r²SCAN predicts that the (312) twin boundary in rutile SnO2 (remark: a lower structure may exist; may depend on the cell's size) has a smallest O-O interatomic spacing of 2.46 Å, a minimum interatomic distance between O and Sn of 1.93 Å and a smallest Sn-Sn interatomic spacing of 3.13 Å.